Task: estimate the HSE06 result for the Fe_Si defect in zinc blende carborundum (3C polytype, charge +2, spin 1, about Td symmetry, nucleus: C with 4 Si at 1.88 to 1.90 Å, 4.74 Å from the atom with the most spin, mean of 12 alike) (remark: may be spin-contaminated).
Answer: A_iso(¹³C) 0.13 MHz, b(¹³C) (where A∥ = a + 2b) -0.80 MHz, Voronoi spin population of the atom -0.018 electrons and net p-electron spin within the atom's projector augmented-wave sphere -0.011 electrons

Q: What does PBEsol on HSE06 geometries give for Mg_C-N_C in diamond (carbon) (charge 0, spin 1/2, about Cs symmetry, nucleus: C with 4 C at 1.52 to 1.55 Å, 2.3 Å from the atom with the most spin, mean of 2 alike) (remark: not a gapped ground state in this method)?
A: The A_iso(¹³C) is 21.0 MHz, the b(¹³C) (where A∥ = a + 2b) is 4.08 MHz and the Voronoi spin population of the atom is 0.031 electrons.